DFT results

B–N bond rupture of B(NH2)2–NHB(NH2)2, a boron nitride cluster model, by water-solvated HF, 1 M etchant, 3 more waters treated explicitly, associative channel by ωB97M-V/SMD//B3LYP-D4 (remark: this method missed its lab check; the change with temperature is unreliable; probably overstates the barrier, as another protonated group would leave first) → effective activation Gibbs energy at 80 °C (maximum rise above the lowest preceding minimum, reactants included) 45.6 kJ mol⁻¹, log10 of the Eyring rate constant per bond (s⁻¹) at 80 °C and 1 M etchant 6.1
Si(OSiH3)(SiH3)2-H + H2SO5 reaction in water oxidizing the Si-H bond (cluster model of silicon's native oxide), concerted oxidation pathway, 3 extra explicit waters, 1 mol L⁻¹ pre-associated etchant by ωB97M-V/SMD//B3LYP-D4 (remark: this method missed its lab check; the change with temperature is unreliable) → effective activation Gibbs energy at 80 °C (maximum rise above the lowest preceding minimum, reactants included) 143.6 kJ mol⁻¹, log10 of the Eyring rate constant per bond (s⁻¹) at 80 °C and 1 M preassociated etchant -8.4, effective activation Gibbs energy at 130 °C (maximum rise above the lowest preceding minimum, reactants included) 152.3 kJ mol⁻¹, log10 of the Eyring rate constant per bond (s⁻¹) at 130 °C and 1 M preassociated etchant -6.8
the aqueous cleavage of the Si-C bond of Si(OH)2-CH2 in the ring Si(OH)2CH2(SiH2CH2) (a cluster model of SiC or SiCO) by HF, 3 further explicit waters, etchant at 1 mol/L, associative path by ωB97M-V/SMD//B3LYP-D4 (remark: this method missed its lab check; the change with temperature is unreliable) → effective activation Gibbs energy at 80 °C (maximum rise above the lowest preceding minimum, reactants included) 107.0 kJ mol⁻¹, log10 of the Eyring rate constant per bond (s⁻¹) at 80 °C and 1 M etchant -3.0
aqueous cleavage of the In-O bond of In(OH)2(H2O)-OZn(OH)(H2O)2 (a cluster model of an oxide of In, Ga, Zn or Sn, such as IGZO or ITO) by acid hydrolysis with H3O⁺, reactants plus 3 explicit H2O, etchant conc. 1 M, hydrolysis route by ωB97M-V/SMD//B3LYP-D4 (remark: this method missed its lab check; the change with temperature is unreliable; the metal has fewer neighbors than in many solids, so may react far more easily than its film; the metal may hold too few waters; ωB97M-V's barriers on metals are below measured ones; forms with a further bridge, which can be much lower, were left out) → effective activation Gibbs energy at 80 °C (maximum rise above the lowest preceding minimum, reactants included) 40.5 kJ mol⁻¹, log10 of the Eyring rate constant per bond (s⁻¹) at 80 °C and 1 M etchant 6.9, effective activation Gibbs energy at 160 °C (maximum rise above the lowest preceding minimum, reactants included) 43.1 kJ mol⁻¹, log10 of the Eyring rate constant per bond (s⁻¹) at 160 °C and 1 M etchant 7.8
cleavage of the Sc–N bond by HCl in water for the Sc(OH)F(H2O)-NHSc(OH)2(H2O) cluster model of ScN, explicit solvation by 3 extra waters, 1 molar etchant in preassociated form, bond from metal to entering group formed first by ωB97M-V/SMD//B3LYP-D4 (remark: this method missed its lab check; the change with temperature is unreliable; the metal has fewer neighbors than in many solids, so may react far more easily than its film; the metal may hold too few waters; ωB97M-V's barriers on metals are below measured ones; forms with a further bridge, which can be much lower, were left out) → effective activation Gibbs energy at 80 °C (maximum rise above the lowest preceding minimum, reactants included) 55.5 kJ mol⁻¹, log10 of the Eyring rate constant per bond (s⁻¹) at 80 °C and 1 M preassociated etchant 4.7
Si-Si bond cleavage in SiF3-SiH2OH (a cluster model of silicon) by OH⁻ in aqueous solution, 1 M etchant, 3 more waters treated explicitly, associative channel by ωB97M-V/SMD//B3LYP-D4 (remark: this method missed its lab check; the change with temperature is unreliable) → effective activation Gibbs energy at 80 °C (maximum rise above the lowest preceding minimum, reactants included) 96.4 kJ mol⁻¹, log10 of the Eyring rate constant per bond (s⁻¹) at 80 °C and 1 M etchant -1.4
Si-Si scission of Si(OH)3-SiH2PH2 by OH⁻, aqueous phase, P:Si cluster model, 1 M etchant, 3 more waters treated explicitly, associative channel by ωB97M-V/SMD//B3LYP-D4 (remark: this method missed its lab check; the change with temperature is unreliable) → effective activation Gibbs energy at 80 °C (maximum rise above the lowest preceding minimum, reactants included) 53.7 kJ mol⁻¹, log10 of the Eyring rate constant per bond (s⁻¹) at 80 °C and 1 M etchant 4.9
aqueous cleavage of the Ge-O bond in Ge(GeH3)2(OH)-OGeH3 (cluster model of germanium's native oxide) by HCl, 1 M pre-complexed etchant, +3 explicit H2O, associative route by ωB97M-V/SMD//B3LYP-D4 (remark: this method missed its lab check; the change with temperature is unreliable) → effective activation Gibbs energy at 80 °C (maximum rise above the lowest preceding minimum, reactants included) 28.3 kJ mol⁻¹, log10 of the Eyring rate constant per bond (s⁻¹) at 80 °C and 1 M preassociated etchant 8.7
Ge-Ge bond cleavage by HF in the germanium cluster model GeH2(GeH3)-GeH3 in water, extra explicit H2O: 4, etchant: 1 mol/L, pathway: direct, no adduct by ωB97M-V/SMD//B3LYP-D4 (remark: this method missed its lab check; the change with temperature is unreliable; a structure keeps a stray imaginary mode; ωB97M-V's barriers for Ge and SiGe are far above those from measured etch rates) → effective activation Gibbs energy at 80 °C (maximum rise above the lowest preceding minimum, reactants included) 161.0 kJ mol⁻¹, log10 of the Eyring rate constant per bond (s⁻¹) at 80 °C and 1 M etchant -10.9